Formula, Method, Remark, Result
gas-phase reaction MoBr4 → MoBr3 + Br, ωB97M(2)//PBE0-D3(BJ), -, ΔH_diss(298 K) of the bond 282.0 kJ mol⁻¹
the gas-phase reaction InMe2(OiPr) → InMe(OiPr) + Me, CCSD(T)//PBE0-D3(BJ), not checked against measurements, ΔH_diss(298 K) of the bond 259.7 kJ mol⁻¹
gas-phase reaction S(OH)2 → S(OH) + OH, CCSD(T)//PBE0-D3(BJ), not checked against measurements, ΔH_diss(298 K) of the bond 305.5 kJ mol⁻¹
the gas-phase reaction Pt(CO)3(PF3) → Pt(CO)3 + PF3, ωB97M(2)//PBE0-D3(BJ), not checked against measurements, ΔH_diss(298 K) of the bond 85.4 kJ mol⁻¹
gas-phase reaction InMe2(vinyl) → InMe2 + vinyl, PBE0-D3(BJ), not checked against measurements, "ΔH_diss(298 K) of the bond 288.8 kJ mol⁻¹; ΔS(298 K, 1 bar) for the reaction 169 J/(mol K)"
the gas-phase reaction ZnCl2(OH2) → ZnCl2 + H2O, ωB97M-V//PBE0-D3(BJ), not checked against measurements, ΔH_diss(298 K) of the bond 54.4 kJ mol⁻¹; Gibbs free energy change of the reaction at 298 K and 1 bar 23 kJ mol⁻¹; Gibbs free energy change of the reaction at 500 K and 1 bar 2 kJ mol⁻¹; Gibbs free energy change of the reaction at 700 K and 1 bar -19 kJ mol⁻¹
gas-phase reaction SiH3(iPr) → SiH3 + iPr, PBE0-D3(BJ), -, "ΔH_diss(298 K) of the bond 321.0 kJ mol⁻¹; ΔS(298 K, 1 bar) for the reaction 177 J/(mol K)"
gas-phase reaction WF3 → WF2 + F, ωB97M(2)//PBE0-D3(BJ), spin-orbit coupling is treated only roughly; a ground state's spin is unsure, ΔH_diss(298 K) of the bond 516.9 kJ mol⁻¹
gas-phase reaction AlMeCl2(NH3) → AlMeCl2 + NH3, ωB97M(2)//PBE0-D3(BJ), this method missed its lab check, ΔH_diss(298 K) of the bond 132.0 kJ mol⁻¹
gas-phase reaction BF2(OH) → BF2 + OH, r2SCAN-D4//PBE0-D3(BJ), not checked against measurements, ΔH_diss(298 K) of the bond 604.8 kJ mol⁻¹
gas-phase reaction Si(OH)(OtBu)3 → Si(OtBu)3 + OH, PBE0-D3(BJ), not checked against measurements, "ΔH_diss(298 K) of the bond 551.0 kJ mol⁻¹; ΔS(298 K, 1 bar) for the reaction 167 J/(mol K)"
gas-phase reaction SeClI → SeCl + I, ωB97M(2)//PBE0-D3(BJ), spin-orbit coupling is treated only roughly, ΔH_diss(298 K) of the bond 155.9 kJ mol⁻¹
the gas-phase reaction P(NMe2)3 → P(NMe2)2 + NMe2, ωB97M-V//PBE0-D3(BJ), not checked against measurements, ΔH_diss(298 K) of the bond 292.7 kJ mol⁻¹; Gibbs free energy change of the reaction at 298 K and 1 bar 229 kJ mol⁻¹; Gibbs free energy change of the reaction at 500 K and 1 bar 186 kJ mol⁻¹; Gibbs free energy change of the reaction at 700 K and 1 bar 144 kJ mol⁻¹
gas-phase reaction AlHF2 → AlHF + F, PBE0-D3(BJ), not checked against measurements, "ΔH_diss(298 K) of the bond 631.4 kJ mol⁻¹; ΔS(298 K, 1 bar) for the reaction 140 J/(mol K)"
the gas-phase reaction YCp3(AsH3) → YCp3 + AsH3, ωB97M-V//PBE0-D3(BJ), not checked against measurements, ΔH_diss(298 K) of the bond 37.8 kJ mol⁻¹; Gibbs free energy change of the reaction at 298 K and 1 bar -6 kJ mol⁻¹; Gibbs free energy change of the reaction at 500 K and 1 bar -36 kJ mol⁻¹; Gibbs free energy change of the reaction at 700 K and 1 bar -66 kJ mol⁻¹
gas-phase reaction ReCl3 → ReCl2 + Cl, CCSD(T)//PBE0-D3(BJ), a ground state's spin is unsure, ΔH_diss(298 K) of the bond 300.3 kJ mol⁻¹